First-principles data

Er1 O3 Rb1 Zn1 in P6_3/mmc | r²SCAN | mass per unit volume: 6.10 g/cc | decomposition energy (negative if stable): 92 meV per atom
Mn2 Na1 Sb1 Se1 in P4mm | r²SCAN | mass per unit volume: 4.14 g/cc | decomposition energy (negative if stable): 20 meV per atom | energy of cohesion: 3.20 eV per atom
Ni5V2O8F4 in P-1 | r²SCAN+rVV10 | mass per unit volume: 4.83 g/cc | decomposition energy (negative if stable): 34 meV per atom | energy of cohesion: 5.26 eV per atom
ordered Ga0.5Al0.5GeTe in R3m | r²SCAN | mass per unit volume: 4.76 g/cc | decomposition energy (negative if stable): 0 meV per atom | energy of cohesion: 3.45 eV per atom
B2 C2 Li3 Si1 in P3m1 | r²SCAN | mass per unit volume: 2.13 g/cc | energy of cohesion: 4.94 eV per atom | Fermi-level density of states: 0.18 per eV per atom
Re1 Ti4 in I4/m | PBE | mass per unit volume: 7.57 g/cc | energy of cohesion: 5.98 eV per atom | Fermi-level density of states: 1.41 per eV per atom
CaPbCr2O6 in Imm2 | r²SCAN | mass per unit volume: 6.80 g/cc | energy of cohesion: 5.10 eV per atom | Fermi-level density of states: 0.24 per eV per atom
LaAcAg2As4 in Cm | r²SCAN+rVV10 | mass per unit volume: 7.84 g/cc | decomposition energy (negative if stable): 12 meV per atom | energy of cohesion: 4.27 eV per atom | Fermi-level density of states: 0.13 per eV per atom